Computed values

r2SCANh gives BaSrCu2O8 (P1) (remark: doubtful: it includes the strain energy of another functional's geometry) an excess enthalpy over a mechanical mixture of P-1 BaCuO4 and P-1 SrCuO4 of 7.295 meV/atom.